At the PET-OMAD-S (machine-learned potential) level, La5ScAs6 (No. 12) shows a lowest zone-centre optic mode frequency (negative when imaginary) of 60.58 cm⁻¹.